Computed values

When N$_{26}$Sc$_{20}$Zr$_{7}$ (Fm-3m, no. 225) is calculated with r2SCAN meta-GGA, the width of the spectral range with hyperbolic behavior is 0.00 eV, the chroma C* is 33, the CIELAB lightness is 43, the colour coordinate a* is 30, the CIE b* is -14 and the smallest principal plasma frequency ħω_p is 2.86 eV.